Calculated properties

the aqueous cleavage of the Si-H bond of Si(SiH3)(OH)2-H (a cluster model of silicon) by F⁻, 3 further explicit waters, etchant at 1 mol/L, associative path by DLPNO-CCSD(T)/CBS//B3LYP-D4 plus ωB97M-V/SMD solvation (remark: this method missed its lab check) -> G(reactant complex) − G(separated reactants) at 25 °C 19.3 kJ mol⁻¹, ΔG‡(TS1) vs. separated reactants (Si–F formation, 25 °C) 38.4 kJ mol⁻¹, relative Gibbs energy of intermediate 1 (adduct, 25 °C, separated reactants = 0) 29.6 kJ mol⁻¹, free energy of the second transition state (Si–H bond breaking) relative to the isolated reactants at 25 °C 73.9 kJ mol⁻¹, ΔG(separated reactants → Int2) at 25 °C, with the bond cleaved and a new substituent on the central atom 69.9 kJ mol⁻¹, ΔG‡ for H transfer via TS3 measured from the separated reactants at 25 °C 79.0 kJ mol⁻¹
splitting of the germanium model compound GeH2F-GeH3 at the Ge-Ge bond by the HF2⁻ anion in water, 3 further explicit waters, etchant at 1 mol/L, associative path by LC-ωPBE-D3(BJ)/SMD//B3LYP-D4 (remark: this method missed its lab check) -> G(reactant complex) − G(separated reactants) at 25 °C 30.8 kJ mol⁻¹, relative Gibbs energy of intermediate 1 (adduct, 25 °C, separated reactants = 0) 31.3 kJ mol⁻¹, Gibbs energy of the second transition state relative to the separated reactants (Ge-F forms, Ge-Ge breaks and H transfer, 25 °C) 151.2 kJ/mol, ΔG(separated reactants → Int2) at 25 °C, with the bond cleaved and a new substituent on the central atom 138.8 kJ mol⁻¹, ΔG‡ for H transfer via TS3 measured from the separated reactants at 25 °C 135.7 kJ mol⁻¹, Gibbs energy ΔG of the post-reactive complex relative to the reactants at infinite separation (25 °C) 6.3 kJ mol⁻¹